When NaW3O8 [Pmma] is calculated with r²SCAN, for the best-conducting or the mean polarisation, the lowest plasmon energy (best-conducting or mean polarization) is 2.76 eV.
We ran r²SCAN+rVV10, for the best-conducting or the mean polarisation on Ca2ThN2 [R-3m] and found that its lowest plasmon energy (best-conducting or mean polarization) is 1.88 eV.
When MgAuGa [Pnma] is calculated with r²SCAN, for the best-conducting or the mean polarisation, the lowest plasmon energy (best-conducting or mean polarization) is 12.59 eV.
We ran r²SCAN, for the best-conducting or the mean polarisation on Pd2Cu5Be5 [P-3m1] (remark: above a zero of ε1 at 4.08 eV that is too damped to count) and found that its lowest plasmon energy (best-conducting or mean polarization) is 16.05 eV.
When Ba2MgBi2F2 [P4/nmm] is calculated with r²SCAN+rVV10, for the best-conducting or the mean polarisation, the lowest plasmon energy (best-conducting or mean polarization) is 1.72 eV.
When Y2ZrN3 [C2/m] is calculated with r²SCAN, for the best-conducting or the mean polarisation, the lowest plasmon energy (best-conducting or mean polarization) is 2.01 eV.
When BaAl4 [I4/mmm] is calculated with r²SCAN, for the best-conducting or the mean polarisation (remark: above a zero of ε1 at 1.22 eV that is too damped to count), the lowest plasmon energy (best-conducting or mean polarization) is 11.83 eV.
When CaLaSiI3 [P3m1] is calculated with r²SCAN, for the best-conducting or the mean polarisation (remark: above a zero of ε1 at 1.57 eV that is too damped to count), the lowest plasmon energy (best-conducting or mean polarization) is 14.75 eV.
We ran r²SCAN, for the best-conducting or the mean polarisation on MnCd2In4Pb2 [C2/m] (wavelength: 633, thickness: 10) and found that its lowest plasmon energy (best-conducting or mean polarization) is 11.01 eV.
When Ti6SiC4 [Cmcm] is calculated with r²SCAN, for the best-conducting or the mean polarisation (remark: above a zero of ε1 at 1.02 eV that is too damped to count), the lowest plasmon energy (best-conducting or mean polarization) is 20.95 eV.
When Ti5O4N3 [C2/m] is calculated with r²SCAN, for the best-conducting or the mean polarisation (remark: above a zero of ε1 at 2.04 eV that is too damped to count), the lowest plasmon energy (best-conducting or mean polarization) is 12.60 eV.
We ran r²SCAN+rVV10, for the best-conducting or the mean polarisation on BiSb [R-3m] (remark: above a zero of ε1 at 0.14 eV that is too damped to count) and found that its lowest plasmon energy (best-conducting or mean polarization) is 14.53 eV.
When Mg2CoH6 [Fm-3m] is calculated with r²SCAN, for the best-conducting or the mean polarisation (remark: above a zero of ε1 at 1.95 eV that is too damped to count), the lowest plasmon energy (best-conducting or mean polarization) is 2.15 eV.
When MgHf3N4 [Pm-3m] (wavelength: 633, thickness: 10) is calculated with r²SCAN, for the best-conducting or the mean polarisation, the lowest plasmon energy (best-conducting or mean polarization) is 2.74 eV.
When MgSc2S3 [Immm] is calculated with r²SCAN+rVV10, for the best-conducting or the mean polarisation, the lowest plasmon energy (best-conducting or mean polarization) is 2.37 eV.
We ran r²SCAN, for the best-conducting or the mean polarisation on CsAu4 [Fmmm] and found that its lowest plasmon energy (best-conducting or mean polarization) is 5.02 eV.